Calculated properties

Crystal  Space group  System  Functional  Remark  Result
PtAl3  P63/mmc  -  PBEsol  doubtful  electronic density of states near the Fermi level (within about 0.2 eV) 0.432 states/eV per atom
C5H5ClIAs  P21/m, no. 11  at a pressure of 2 GPa  HSE06+D3(BJ)  -  theoretical lowest direct bandgap 3.043 eV
In$_{3}$AuPd$_{12}$  P4/mmm  -  PBEsol  -  reflectance (589 nm) 61.78 %; real refractive index (589 nm) 2.448; extinction coefficient at 589 nm 3.706; real refractive index (193 nm) 1.317; extinction coefficient at 193 nm 1.460
nitrous oxide  Pnma  at p = 4 GPa  HSE06+D3  -  effective mass of electrons 1.57 m_0